{"formula": "tetragonal NdCu2Ga2", "sg": "#139", "xc": "DFT (r2SCAN)", "volume [Å³/atom]": 18}
{"formula": "orthorhombic BaAg3In3", "sg": "#59", "xc": "DFT (r2SCAN)", "bulk modulus [GPa]": 56}
{"formula": "chalcopyrite lithium gallium selenide", "xc": "r2SCAN+rVV10", "bulk modulus [GPa]": 42}
{"formula": "cubic Li2PdSb", "sg": "#216", "case": "(111)-oriented surface", "xc": "DFT (r2SCAN)", "adsorption energy of whole H2O in r2SCAN [eV]": -0.65}
{"formula": "Fe5Co6Ga", "sg": "Immm", "xc": "DFT (r2SCAN)", "magnetic moment [μB/atom]": 2.1}
{"formula": "monoclinic Nb3MoSe8", "sg": "#6", "xc": "r2SCAN+rVV10", "magnetic moment [μB/atom]": 0.0}
{"formula": "orthorhombic Rb2MoSe4", "sg": "#62", "xc": "r2SCAN+rVV10", "formation energy [eV/atom]": -1.0}
{"formula": "LiBa7W8O32", "sg": "I-4", "xc": "DFT (r2SCAN)", "theoretical band gap [eV]": 0.0}
{"formula": "Ba3Sr4O7", "sg": "R-3m", "xc": "the study of doping limits (r2SCAN, against HSE06's band edges)", "p-type doping limit above the valence-band top [eV]": 0.45, "n-type doping limit below the conduction-band bottom [eV]": -0.24}
{"formula": "CaFe2O4-type strontium indate", "case": "carriers: electrons", "xc": "hybrid DFT (HSE06)", "electron mass in HSE06, in the lightest direction [mₑ]": 0.26, "electron mass in HSE06, in the heaviest direction [mₑ]": 0.30, "assured density-of-states mass of the electrons in HSE06 [mₑ]": 0.27, "complexity factor of the electrons in HSE06": 1, "assured complexity factor of the electrons in HSE06": 1, "least vertical distance from the electrons' band to the next, near its edge, in HSE06 [eV]": 1.67}
{"formula": "MnFeGa", "sg": "P4/mmm", "case": "elements: metals", "xc": "DFT (r2SCAN)", "energy of the cheapest swap of two unlike atoms [eV]": 0.20}
{"formula": "monoclinic Ta5Nb5Mo2", "sg": "#12", "xc": "DFT (r2SCAN)", "elongation of the equilibrium shape": 1.01, "flatness of the equilibrium shape": 1, "mean surface energy of the equilibrium shape [J/m²]": 2.56, "formation energy of a 5 nm particle [eV per atom]": 0.304, "sphericity of the equilibrium shape": 0.95}